Crystal  Case  Method  Remark  Isotropic ¹¹⁵In hyperfine coupling [MHz]  Principal ¹¹⁵In hyperfine value (smallest in size) [MHz]  Principal ¹¹⁵In hyperfine value (middle in size) [MHz]  Principal ¹¹⁵In hyperfine value (largest in size) [MHz]
InGaZnO$_{4}$ (amorphous, low density, 5.53 g/cm³)  In atom (neighbours O at 2.09, 2.13, 2.16, 2.23, 2.26 and 2.51 Å; nearest metal Ga at 3.12 Å; 3.73 Å from the defect) at an O vacancy holding one H (charge 0; as H on metal; the missing O was bonded to 1 In, 1 Ga and 1 Zn; nearest metals Ga at 1.7 Å, Zn at 2.2 Å, In at 2.6 Å, Zn at 3.1 Å and Zn at 3.5 Å)  HSE06 on r2SCAN geometries  not checked against measurements; a learned potential made the glass; this method's Ga and In couplings were 30 to 70% too small in two measured radicals; the isotropic part lacks core polarization; this form is never the stable one in HSE06  51.3  50.5  50.7  52.8